Compound, Space group, System, Method, Remark, Substitutional energy [eV]
Zn4HgTe5, #82, "Ga_Hg, 1 in every 4 substituted", DFT-PBEsol, doubtful, 0.45